r2SCAN + SOC run on MnPd2Cu5 (No. 55) finished: orbital moment μ_L of Mn for spins parallel to the a axis = 0.013 Bohr magnetons, m_L(Mn) with spins along the c direction = 0.011 Bohr magnetons
r2SCAN+rVV10 with HSE06 band edges run on Pnma Ir2Si(001) on R3m Sb2TeSe2(0001) (remark: this method failed a lab check: a barrier's change between two metals on one substrate) finished: Schottky barrier to the conduction band = 0.07 eV, Schottky barrier to the valence band = 0.26 eV
r2SCAN with HSE06 band edges run on Al11O15N (P1), O on N's site, in the growth that favours it most (remark: further charges may be stable) finished: defect formation energy E^f for a mid-gap Fermi level = -1.13 eV
r2SCAN+rVV10 run on AuIn2Te4 (No. 156), Mössbauer signal from 197Au nuclei finished: electric quadrupole splitting at the gold nucleus = -0.06 mm/s, V_zz at the Au nucleus = -0.60 ×10²¹ V/m², η_Q(Au) = 0.00
r2SCAN + SOC run on Fe3Pd12Al (No. 123) finished: magnetocrystalline anisotropy constant = -0.050 MJ/m³, magnetocrystalline anisotropy energy = -0.024 meV per magnetic atom
DFT-r2SCAN run on Cu2Au2Zn3 (No. 166), Mössbauer signal from 197Au nuclei finished: electric quadrupole splitting at the gold nucleus = 0.30 mm/s, V_zz at the Au nucleus = 2.81 ×10²¹ V/m², η_Q(Au) = 0.00
r2SCAN with HSE06 band edges run on Bi2Mg4O9 (No. 165), Bi(Mg), site 4d at 1/3 2/3 0.02, in equilibrium with the phases into which the crystal would decompose (remark: further charges may be stable) finished: defect formation energy E^f for a mid-gap Fermi level = -0.18 eV
DFT-r2SCAN run on Zr2Ag3Au2 (Cmmm) finished: V_zz at the Au nucleus = 20.2 ×10²¹ V/m², η_Q(Au) = 0.18
r2SCAN+rVV10 run on OsSe2Br12 (No. 12) finished: V_zz at the Os nucleus = -35.1 ×10²¹ V/m², η_Q(Os) = 0.29, magnitude of the Os quadrupole coupling constant = 729 MHz, highest Os NQR frequency = 369 MHz
r2SCAN+rVV10 shifted to the HSE06 gap run on C16H8Cl2Cu2N4O2 (P-1) finished: index of refraction at 589 nm = 1.73
r2SCAN+rVV10 run on Fr2HgPoS (No. 11) finished: V_zz at the Hg nucleus = 55.0 ×10²¹ V/m², η_Q(Hg) = 0.57, magnitude of the Hg quadrupole coupling constant = 515 MHz, highest Hg NQR frequency = 271 MHz
HSE06 + SOC run on Nb2PdS6 (C2/m), electrons finished: 600 K Seebeck coefficient when doped to 1e+18 carriers per cubic centimeter = -5 μV/K
r2SCAN+rVV10 run on AgTa2F12 (P-1) finished: one-dimensional r.m.s. amplitude of vibration of silver atoms at 0 K = 0.042 Å, one-dimensional r.m.s. amplitude of vibration of tantalum atoms at 0 K = 0.037 Å, one-dimensional r.m.s. amplitude of vibration of fluorine atoms at 0 K = 0.071 Å
r2SCAN+rVV10 run on FrRb2Au3P2 (No. 166), Mössbauer signal from 197Au nuclei finished: electric quadrupole splitting at the gold nucleus = -6.05 mm/s, V_zz at the Au nucleus = -57.0 ×10²¹ V/m², η_Q(Au) = 0.05
r2SCAN+U+rVV10 run on TlMnGeCl6 (P312) finished: net magnetic moment μ = 0.00 μ_B/atom
DFT-r2SCAN run on NbRhIrZn (No. 119), Mössbauer signal from 193Ir nuclei finished: electric quadrupole splitting at the iridium nucleus = 1.16 mm/s, V_zz at the Ir nucleus = 7.51 ×10²¹ V/m², η_Q(Ir) = 0.00
DFT-r2SCAN run on MnRhCuAu (I-4m2), 197Au Mössbauer spectrum finished: η_Q(Au) = 0.00
DFT-r2SCAN run on Y2AuB2 (No. 65), Mössbauer signal from 197Au nuclei finished: electric quadrupole splitting at the gold nucleus = 0.47 mm/s, V_zz at the Au nucleus = 4.20 ×10²¹ V/m², η_Q(Au) = 0.64
DFT-r2SCAN run on In7Ga2Sn2 (C2/m) finished: hull distance = 92 meV/atom
DFT-HSE06 run on low quartz (SiO2), nearest-neighbor C(O)–Al(Si) pair (remark: Al_Si–C_O(0) is lower with its parts further apart) finished: E_b (Al(Si)^{1-} + C(O)^{1+} → (Al(Si)–C(O))^{0}, > 0 is attractive) = 1.57 eV
r2SCAN with HSE06 band edges run on Ba4Nb2TeO12 (No. 160), Ti(Nb), site 3a at 0 0 0.29, in the growth that favours it most finished: defect formation energy E^f for a mid-gap Fermi level = 0.09 eV
DFT-HSE06 run on Fr2CuF8 (I4/mmm) finished: max abs(m) in Cu atomic spheres = 0.54 Bohr magnetons, max abs(m) in F atomic spheres = 0.20 Bohr magnetons
r2SCAN + SOC run on Fe2Pt9Ga (P4/mmm) finished: m_L(Fe) with spins along the c direction = 0.040 Bohr magnetons, orbital moment μ_L of Fe for spins parallel to the a axis = 0.050 Bohr magnetons
r2SCAN + SOC run on AgFeO2 (No. 15) finished: Fe orbital moment for magnetization along [1 0 0.53] = 0.019 Bohr magnetons, orbital magnetic moment of iron with spins along the b axis = 0.016 Bohr magnetons